Computed values

Task: estimate the r2SCAN meta-GGA result for the S-on-Al substitutional defect at a CsCl-type NiAl Σ5 (210)[001] symmetric tilt CSL boundary (segregant areal density 1.36 nm^-2) (remark: not checked against measurements).
Answer: minimum E_seg with respect to an equivalent bulk NiAl site (negative if bound) -1.90 eV